Simulation summary

a mean-field microkinetic model on rev-vdW-DF2 (worse than guessing on published processes) predicts that thermal ALD of TiSi2 on Si-terminated C54-TiSi2(111) from Ti(C6H6)2, then SiH2I2 (doses: 10 Pa for 2 s then 100 Pa for 10 s, with 5 s purges) (remark: this model missed its lab check; the model has no sink for the precursor's carbon, so any that stays limits growth; saturation is unsure, as dense layers rebuild the surface; no growth of TiSi2, with solid SiC favoured; that may be false, as this functional puts deposition too far uphill; the lack of growth may be false, as a ligand can't leave in the model) has a net Si gain per ALD cycle at a substrate temperature of 100 °C of 0.00 atoms/nm² and a net Ti gain per ALD cycle at a substrate temperature of 100 °C of 0.00 atoms/nm².